KY$_{3}$O$_{4}$F$_{2}$ (P$\bar{3}$m1, no. 164), (0001) facet / r2SCAN+rVV10 / surface energy per unit area 0.71 J/m^2
Nb6O (C2/m), (20-1) surface / GGA-PBEsol / surface energy per unit area 2.41 J/m^2
Zn10Ti19O48 (P2/m) / HSE06 hybrid DFT / magnetic moment per atom 0.00 μ_B/atom
MgBr2 (P42/nmc) / r2SCAN+rVV10 / theoretical E$_{g}$ 4.56 eV [experiment: MgBr2 (P-3m1): band gap 8.2 eV]
In$_{2}$Ta$_{4}$N$_{5}$ (P$\bar{6}$m2, no. 187) / r2SCAN+rVV10 / largest local moment 0.13 μ_B / magnetic polarization J 0.09 T / unsigned degree of spin polarisation at E$_{F}$ 46 %
HgIF (P21/m) / HSE06+D3 / theoretical minimum direct energy gap 1.84 eV / theoretical band gap in the presence of spin-orbit coupling 1.51 eV / D$_{calc}$ 7.52 g/cm3 / energy relative to competing phases 10 meV/atom
molybdenum diselenide (MoSe$_{2}$) (P$\bar{6}$m2, no. 187) / r2SCAN+rVV10 / D$_{calc}$ 6.22 g/cm3 / energy relative to competing phases 25 meV/atom / cohesive energy 4.51 eV atom⁻¹ [experiment: MoSe2 (P63/mmc): density 6.9 g/cm³, cohesive energy 4.55 eV per atom (heats of formation)]
Ga19Sn5SbO40 (Cm), (110) surface / r2SCAN meta-GGA / surface energy per unit area 1.16 J/m^2
AgScHfSe$_{2}$S$_{2}$ (P4$_{1}$22, no. 91), (110) facet / r2SCAN meta-GGA / surface energy per unit area 0.51 J/m^2
RuNbO$_{4}$ (P2$_{1}$/c, no. 14), (10$\bar{3}$) facet / RPBE / RPBE adsorption energy of H -0.62 eV
MgGa$_{2}$SiP$_{4}$ (I$\bar{4}$, no. 82), (100) facet / the study of adsorption in HSE06+D4 (starting from r2SCAN's structures) / adsorption energy ΔE_H calculated with HSE06+D4 -0.40 eV
CaCu4Zn5In2 (P4/mbm), (100) surface / r2SCAN meta-GGA / surface energy per unit area 1.18 J/m^2
Mn$_{3}$Co$_{2}$As$_{5}$ (P6$_{3}$/mmc, no. 194) / r2SCAN meta-GGA / D$_{calc}$ 6.85 g/cm3 / energy relative to competing phases 5 meV/atom / cohesive energy 3.71 eV atom⁻¹ / total DOS at the Fermi energy 0.28 per eV per atom
Sr$_{7}$Bi$_{2}$Sn$_{23}$O$_{32}$ (P1, no. 1) / HSE06 hybrid DFT / theoretical E$_{g}$ 0.94 eV
InNb$_{6}$Te$_{3}$Se$_{5}$ (P$\bar{6}$, no. 174) / r2SCAN meta-GGA / D$_{calc}$ 7.33 g/cm3 / energy relative to competing phases 21 meV/atom / cohesive energy 4.81 eV atom⁻¹ / total DOS at the Fermi energy 0.28 per eV per atom
Ca$_{10}$As$_{2}$S$_{7}$ (P2$_{1}$/c, no. 14) / r2SCAN meta-GGA / magnetic moment per atom 0.00 μ_B/atom